DFT results

Q: What does PBE give for the Ni-Mg compound NiMg [Pm-3m]?
A: The density is 4.865 g/cm³, the mean distance to the nearest neighbour is 2.640 Å, the lattice constant a is 3.048 Å and the mean distance from the Mg site to its 8 nearest neighbours is 2.640 Å.

Task: estimate the PBEsol result for MnP-type nickel monosilicide [Pnma] ((001) in-plane biaxial strain of +2%).
Answer: density of states within about 0.2 eV of the Fermi level 0.254 states/eV per atom, energy relative to the unstrained cell 9.976 meV/atom and mean in-plane stress, positive in tension 6.041 GPa